Simulation summary

In_Al point defect close to the interface of amorphous Al<sub>2</sub>O<sub>3</sub> on amorphous InGaZnO<sub>4</sub>, a-Al<sub>2</sub>O<sub>3</sub> side, 1.4 Å from interface 1, site with 4 O nearest neighbors / TASK (remark: one site in one model; shallow levels aren't counted) / stable charge across the gap of amorphous InGaZnO4 0.00 e
Al_Ga point defect close to the interface of amorphous SiO<sub>2</sub> on amorphous InGaZnO<sub>4</sub>, in the amorphous InGaZnO<sub>4</sub>, 6.4 Å away from interface 1 / HISS (remark: one site in one model; shallow levels aren't counted) / stable charge across the gap of amorphous InGaZnO4 0.00 e
oxygen vacancy with 2 incorporated fluorine atoms near the interface of amorphous HfO<sub>2</sub> on amorphous InGaZnO<sub>4</sub>, in the amorphous InGaZnO<sub>4</sub>, 6.3 Å away from interface 1 / r2SCAN meta-GGA (remark: one site in one model; shallow levels aren't counted) / stable charge across the gap of amorphous InGaZnO4 0.00 e